Simulation summary

| Compound | Symmetry | Case | Functional | Remark | b(⁹¹Zr) (axial hf coupling, A∥ = a + 2b) [MHz] |
|---|---|---|---|---|---|
| monoclinic ZrO2 | #14 | tantalum dopant on a zirconium site next to an yttrium dopant on a zirconium site, charge -1, spin 1/2, about C1 symmetry, nucleus: Zr with 7 O at 2.01 to 2.31 Å, 3.93 Å from the atom with the most spin | PBEsol on HSE06 geometries | hardly checked against measurements for such a metal; the isotropic part lacks core polarization | 1.70 |